DFT results

When the C-C pair (C_{B}–C_{B}) in c-boron nitride (charge +1, spin 1/2, about Cs symmetry, nucleus: B with 4 N at 1.54 to 1.60 Å, 2.55 Å from the atom with the most spin, mean of 2 alike) is calculated with HSE06, the ¹¹B quadrupolar coupling constant CQ is 0.51 MHz, the asymmetry parameter η is 0.80, the spin density integrated over the atom's Voronoi cell is 0.009 electrons, the net s-electron spin within the atom's projector augmented-wave sphere is 0.001 electrons and the p contribution to the site's PAW-sphere spin magnetisation is 0.005 electrons.